SOGGA gives tetragonal VCo2Ga3 (space group P4/mmm) a density of states within about 0.4 eV of the Fermi level of 0.673 states/eV per atom.